Li2HfWO6 (R3) | TASK | computed excess of the least direct gap over the band gap in TASK 0.07 eV
karrooite (MgTi2O5) (Cmcm) | TASK | computed excess of the least direct gap over the band gap in TASK 0.05 eV
NaNdTiO4 (P-42_1m) | TASK (remark: 4f levels left out) | computed excess of the least direct gap over the band gap in TASK 0.06 eV
KCdGeAs2 (P-1) | TASK | computed excess of the least direct gap over the band gap in TASK 0.13 eV